Computed values

r2SCAN predicts that Rh_Al in Al₂Au (space group Fm3̄m) has a Rh Bader charge of -0.42 e, a local magnetic moment on Rh of 0 Bohr magnetons, a V_rel of -0.5 Å3, a minimum Rh-Au distance of 2.69 Å and a minimum Rh-Al distance of 2.93 Å.
r2SCAN gives an extra Rh atom in amorphous La2O3 (charge 0, mean over cells) (remark: a learned potential made the glass) a Bader atomic charge of Rh at the migration starting point of -0.04 e, a total magnetic moment in the initial state of migration of 1 Bohr magnetons, a first-neighbor distance of Rh at the starting point of the migration path of 2.01 Å and a strain energy of the glass in the initial state of migration of -0.38 eV.